Computed values

OFR2 predicts that LuNb2Al4 in I4/mmm, no. 139 has an electronic DOS in a window of about ±0.2 eV centered on the Fermi energy of 0.466 states/eV per atom.
HSEsol+SOC gives ordered LaLiHf0.5Zr0.5Pt2 in C222, no. 21 an electronic DOS in a window of about ±0.2 eV centered on the Fermi energy of 0.508 states/eV per atom.
LDA gives LaMnNP in P4/nmm, no. 129 (+3% biaxial strain in the (001) plane) an electronic DOS in a window of about ±0.2 eV centered on the Fermi energy of 0.532 states/eV per atom, a spin polarization near EF of 0.52 %, a maximum local spin moment of 0.223 Bohr magnetons, a total energy per atom referenced to zero strain of 24.77 meV per atom and a mean in-plane normal stress in the tension-positive convention of 8.791 GPa.
WC predicts that Mo2RhPt in Cmmm, no. 65 (+2.25% shear strain between [100] and [010]) has an electronic DOS in a window of about ±0.2 eV centered on the Fermi energy of 0.749 states/eV per atom and a mean Fermi velocity ⟨vF⟩ of 4.560 10⁵ m/s.
r²SCAN gives MgSc3Pt2 in P4/mmm, no. 123 (on the lattice of MgSc3Ni2) an electronic DOS in a window of about ±0.2 eV centered on the Fermi energy of 0.729 states/eV per atom.
GGA-PBEsol predicts that La3ScPt4 in P4/mmm, no. 123 (on the lattice of Ca3ScPt4) (remark: doubtful) has an electronic DOS in a window of about ±0.2 eV centered on the Fermi energy of 0.701 states/eV per atom.
GGA-PBEsol predicts that FeCoNi5 in Imm2, no. 44 has an electronic DOS in a window of about ±0.2 eV centered on the Fermi energy of 1.222 states/eV per atom, a spin polarization near EF of -72.70 % and a maximum local spin moment of 2.553 Bohr magnetons.
LDA predicts that MnRu2In3 in P4/mmm, no. 123 (on the lattice of MnCo2In3) has an electronic DOS in a window of about ±0.2 eV centered on the Fermi energy of 0.735 states/eV per atom, a spin polarization near EF of -16.66 %, a maximum local spin moment of 2.364 Bohr magnetons, a magnetocrystalline anisotropy K per atom (K > 0 for an easy axis) of 0.010 meV per atom, a MAE per unit volume (positive for easy-axis anisotropy) of 0.107 MJ/m³ and a μ_orb of the most magnetic element of 0.037 Bohr magnetons.
r²SCAN gives Cu2PbAs2 in I-42d, no. 122 an electronic DOS in a window of about ±0.2 eV centered on the Fermi energy of 0.337 states/eV per atom.
OFR2 gives Zr6WSb2 in P-62m, no. 189 an electronic DOS in a window of about ±0.2 eV centered on the Fermi energy of 0.774 states/eV per atom.
BLYP predicts that MnGa2Al6 in P-62m, no. 189 (remark: doubtful) has an electronic DOS in a window of about ±0.2 eV centered on the Fermi energy of 0.314 states/eV per atom.
r2SCAN+rVV10 predicts that Ti2Ir2Co2ZnAl in P-4m2, no. 115 has an electronic DOS in a window of about ±0.2 eV centered on the Fermi energy of 0.314 states/eV per atom, a spin polarization near EF of 72.65 % and a maximum local spin moment of 1.071 Bohr magnetons.
r²SCAN predicts that Sn3ZnTe4 in R-3m, no. 166 has an electronic DOS in a window of about ±0.2 eV centered on the Fermi energy of 0.133 states/eV per atom.
LDA (VWN) gives Li8Pb in I4/mmm, no. 139 an electronic DOS in a window of about ±0.2 eV centered on the Fermi energy of 0.400 states/eV per atom.
r²SCAN gives ordered InAs0.2Sb0.8 in R3m, no. 160 an electronic DOS in a window of about ±0.2 eV centered on the Fermi energy of 0.035 states/eV per atom.
r²SCAN gives Ag2Te2Se in C2/m, no. 12 (-1.5% biaxial strain in the (001) plane) an electronic DOS in a window of about ±0.2 eV centered on the Fermi energy of 0.505 states/eV per atom and a mean in-plane normal stress in the tension-positive convention of -0.751 GPa.